Compound, Case, Method, Remark, Electrostatic potential difference (vacuum above minus vacuum below) [mV], Interlayer shear mode of rigid layers [cm^-1], Layer-breathing mode (LBM) frequency for rigid layers [cm^-1]
"ZrSSe (S-Zr-Se upward) on SnSe2, AbC BaC stacked heterobilayer", "stacking listed bottom to top, anions in uppercase, layers strained to a common in-plane lattice constant", rev-vdW-DF2, not checked against measurements, -101.5, 15.6, 31.7